First-principles data

r2SCAN meta-GGA gives a (0001)-oriented surface of copper diselenide (CuSe2) in No. 194 (9.7-Å-thick slab) a vacuum work function of 6.3 eV. r²SCAN-L gives Mg4IrPtAl2 in P-6m2 a DOS near E_F (about ±0.2 eV) of 0.439 states/eV per atom. r²SCAN+D3(BJ) predicts that an atomically thin sheet of arsenic dioxide (AsO2) in No. 62 (N = 2 layers) has a valence band maximum below the vacuum level of 9.0 eV. N12-SX gives a (11-20)-oriented surface of CdAl4As4Se in No. 160 (8.1-Å-thick slab) an EA of 3.8 eV. r2SCAN meta-GGA gives a slab model of the (0001) surface of TaNb2Co9 (approximately 12 Å thick, indexed in the unit cell of the ordered structure) a DOS near E_F (about ±0.2 eV) of 0.485 states/eV per atom, a spin polarization near the Fermi level of -47.30 % and a largest on-site spin moment of 1.334 μB. HSE06 hybrid DFT gives the B_N defect (next to 2 Nb and 4 Ti) in Ti3Nb2C2N3 in No. 139 (substituted fraction x = 1/15) (remark: doubtful: it includes the strain energy of another functional's geometry) an energy of substitution of 1.3 eV. DFT (PBEsol) gives HfFePd6 in No. 194 a DOS near E_F (about ±0.4 eV) of 0.610 states/eV per atom, a spin polarization near the Fermi level of -28.06 % and a largest on-site spin moment of 3.393 μB. HSE06 hybrid DFT predicts that the H_i^{0} defect in Hf2RuRh in No. 225 (supercell size: 32 atoms, reference: pure elements) (remark: doubtful: it includes the strain energy of another functional's geometry) has a formation energy E_f of 0.2 eV. HISS gives Ag2HgGeS2Te2 in No. 42 a DOS near E_F (about ±0.4 eV) of 0.011 states/eV per atom. GAM predicts that Au3In3S3TeSe2 in No. 8 (remark: doubtful: this method may have relaxed the cell to another structure than the given one) has a cell volume per atom of 31 Å^3/atom. SevenNet-0 (machine-learned potential) gives Ca4YSe5 in No. 87 a lowest optical phonon frequency at Γ (imaginary shown as negative) of 68.55 cm⁻¹. DFT (PBEsol) predicts that a (001)-oriented surface of PtPd4Cu4 in No. 139 (7.4-Å-thick slab) has a vacuum work function of 5.1 eV. r2SCAN meta-GGA predicts that the Se_P defect in wurtzite-derived Mg2PN3 (substituted fraction x = 1/6) has a lattice parameter a of 9.667 Å, a b-axis lattice constant of 5.616 Å, a unit-cell parameter c of 4.952 Å, an average distance from the dopant site to its 4 nearest neighbors of 1.905 Å and a relative variation of the volume per atom of 3.891 %. r²SCAN+D3(BJ) predicts that an atomically thin sheet of BiSb5SeTe8 in No. 8 (1 ML) has a CBM effective mass of 0.12 m_e. r²SCAN+rVV10 predicts that Mn5FeCo6 in No. 65 has a DOS near E_F (about ±0.4 eV) of 0.728 states/eV per atom, a spin polarization near the Fermi level of 59.76 % and a largest on-site spin moment of 3.112 μB. r2SCAN meta-GGA predicts that the Hf_Ag defect in CuAl2-type AgIn2 (substituted fraction x = 1/8) has an average distance from the dopant site to its 10 nearest neighbors of 2.992 Å and a relative variation of the volume per atom of 1.438 %. rev-vdW-DF2 gives TaPtTe5 in No. 63 a heat of formation of -0.3 eV/atom. DFT-LDA predicts that the Bi_Pb defect in Y3PbC in No. 221 (substituted fraction x = 1/8) has a DOS near E_F (about ±0.4 eV) of 0.472 states/eV per atom. PBEsol+D3(BJ) gives LiO2Cl in No. 138 a CBM effective mass of 0.95 m_e. DFT (PBEsol) gives a (110)-oriented surface of CaZnSn in No. 216 (9.3-Å-thick slab) a surface energy γ of 0.9 J/m^2. r2SCAN meta-GGA predicts that the V_O^{0} defect (site 4 of 6) in calcium carbonate-IIIb (supercell size: 40 atoms, reference: pure elements) has a formation energy E_f of 4.9 eV. r²SCAN+D3(BJ)-ATM+SOC predicts that CdHg6SeTe2S4 in No. 8 (remark: doubtful: it includes the strain energy of another functional's geometry) has a CdHg6SeTe6–CdHg6SeS6 mixing energy (Imm2 endmembers as reference) of 11.87 meV/atom. HSE06 hybrid DFT gives a (100)-oriented surface of W4Mo in No. 87 (3.5-Å-thick slab) a vacuum work function of 4.4 eV. BEEF-vdW predicts that a (010)-oriented surface of Pb2SeTe in No. 12 (17.8-Å-thick slab) (remark: doubtful: it includes the strain energy of another functional's geometry) has a surface energy γ of 0.3 J/m^2.